Compound; Symmetry; System; Functional; Result
VMo2C2; R-3m, #166; -; r2SCAN; ΔE_f -0.25 eV/atom
TiTaB2; P21/m; (001) surface; r2SCAN; surface energy 3.14 J/m^2